Computed values

derived from first-order quasi-harmonic phonons in HSE06 (with r²SCAN's k-mesh correction) run on monoclinic aluminium niobate finished: mismatch between 5 × 10⁻⁶/K and the mean linear thermal expansion from 300 to 1000 K by HSE06 = 0.01 10⁻⁶/K